Simulation summary

We ran HSE06 on demicheleite-(Br) (BiSBr) and found that its computed band gap E_g is 2.7 eV. When it is measured, the optical gap is 1.96 eV (optical absorption).